Calculated properties

gaseous IrClBr2, name: dibromochloroiridium by r²SCAN-D4//ωB97X-D3(BJ) (remark: not checked against measurements) → vertical ionization potential 9.02 eV, vertical electron affinity 2.91 eV
gaseous Zr(NMe2)4, name: tetrakis(dimethylamido)zirconium (TDMAZ) by PBE0-D3(BJ)//ωB97X-D3(BJ) (remark: not checked against measurements) → vertical ionization potential 7.03 eV, adiabatic ionization energy (AIE) 6.61 eV
gaseous Ni(CO)2(thf), name: dicarbonyl(tetrahydrofuran)nickel by r²SCAN-D4//ωB97X-D3(BJ) (remark: not checked against measurements; the double hybrid and the other functionals disagree) → vertical ionization potential 7.48 eV, adiabatic ionization energy (AIE) 7.02 eV, adiabatic electron affinity (anion is a weakly bound complex of fragments) 0.17 eV, anion vertical detachment energy (anion consists of loosely bound fragments) 1.20 eV
gaseous TaO(OH), name: hydroxooxotantalum by r²SCAN-D4//ωB97X-D3(BJ) (remark: not checked against measurements) → vertical ionization potential 7.58 eV, adiabatic ionization energy (AIE) 7.46 eV, vertical electron affinity 0.95 eV, adiabatic electron affinity (EA_a) 1.14 eV, anion VDE 1.38 eV
gaseous AlMe2Br, name: bromodimethylaluminium by r²SCAN-D4//ωB97X-D3(BJ) (remark: this method's mean absolute error is over its lab check's limit) → vertical ionization potential 9.45 eV
gaseous Nb(SH)2, name: bis(sulfanyl)niobium by CCSD(T)//ωB97X-D3(BJ) (remark: not checked against measurements) → vertical ionization potential 7.78 eV, adiabatic ionization energy (AIE) 7.33 eV, vertical electron affinity 1.25 eV
gaseous SiCpH3, name: (cyclopentadienyl)silane by CCSD(T)//ωB97X-D3(BJ) (remark: not checked against measurements) → vertical ionization potential 8.68 eV, adiabatic ionization energy (AIE) 8.33 eV
gaseous In(MeCp)Me2, name: dimethyl(methylcyclopentadienyl)indium by r²SCAN-D4//ωB97X-D3(BJ) (remark: not checked against measurements) → vertical ionization potential 7.51 eV, adiabatic ionization energy (AIE) 7.02 eV, adiabatic electron affinity (anion optimises to a rearranged structure) 0.65 eV, vertical detachment energy (VDE) of the structurally rearranged anion 1.43 eV
gaseous RuCl2(CO)2, name: dicarbonyldichlororuthenium by B2GP-PLYP-D3(BJ)//ωB97X-D3(BJ) (remark: not checked against measurements) → vertical ionization potential 9.53 eV, vertical electron affinity 2.18 eV, adiabatic electron affinity (EA_a) 3.32 eV, anion VDE 4.85 eV
gaseous SiH(NCO), name: hydrido(isocyanato)silicon by r²SCAN-D4//ωB97X-D3(BJ) (remark: not checked against measurements) → vertical ionization potential 8.88 eV, adiabatic ionization energy (AIE) 8.57 eV, vertical electron affinity 1.24 eV, adiabatic electron affinity (EA_a) 1.40 eV, anion VDE 1.55 eV
gaseous Ti(NMe2)2(OH)2, name: bis(dimethylamido)dihydroxotitanium by r²SCAN-D4//ωB97X-D3(BJ) (remark: not checked against measurements) → vertical ionization potential 7.50 eV, adiabatic ionization energy (AIE) 6.69 eV, adiabatic electron affinity (EA_a) 0.04 eV, anion VDE 0.52 eV
gaseous Sb(NH2)3, name: triamidoantimony by r²SCAN-D4//ωB97X-D3(BJ) (remark: not checked against measurements) → vertical ionization potential 8.39 eV, adiabatic ionization energy (AIE) 7.85 eV
gaseous CoF, name: cobalt monofluoride by PBE0-D3(BJ)//ωB97X-D3(BJ) (remark: not checked against measurements; a ground state's spin is unsure) → vertical ionization potential 8.70 eV, adiabatic ionization energy (AIE) 8.63 eV, vertical electron affinity 1.44 eV, adiabatic electron affinity (EA_a) 1.48 eV
gaseous AlCl2(OMe), name: dichloro(methoxo)aluminium by CCSD(T)//ωB97X-D3(BJ) (remark: not checked against measurements) → vertical ionization potential 11.29 eV, adiabatic ionization energy (AIE) 10.47 eV, adiabatic electron affinity (EA_a) 0.91 eV, anion VDE 2.43 eV
gaseous LaO(OH), name: hydroxooxolanthanum by PBE0-D3(BJ)//ωB97X-D3(BJ) (remark: not checked against measurements) → vertical ionization potential 8.36 eV, adiabatic ionization energy (AIE) 8.03 eV, vertical electron affinity 0.70 eV, adiabatic electron affinity (EA_a) 0.67 eV, anion VDE 0.81 eV
gaseous Cr(PF3)2, name: bis(trifluorophosphine)chromium by r²SCAN-D4//ωB97X-D3(BJ) (remark: not checked against measurements) → vertical ionization potential 6.93 eV, adiabatic ionization energy (AIE) 5.77 eV, vertical electron affinity 1.43 eV, adiabatic electron affinity (EA_a) 1.64 eV, anion VDE 1.82 eV